First-principles data

We ran HSE06 on r²SCAN geometries on an O atom (neighbours Ga at 1.87 Å (which has 4 O), In at 2.12 Å (4 O), In at 2.16 Å (5 O); 2.61 Å from the defect) at an O vacancy holding one H (charge +1; as H on metal; the missing O was bonded to 2 In, 1 Ga and 1 Zn; nearest metals Ga at 1.8 Å, In at 2.2 Å, In at 2.3 Å, Zn at 2.4 Å and In at 3.6 Å) in a-InGaZnO4 (cooling rate 270 K/ps) (remark: such values missed their lab check; a learned potential made the glass) and found that its C_Q(¹⁷O) is 7.10 MHz and its EFG asymmetry parameter η is 0.18.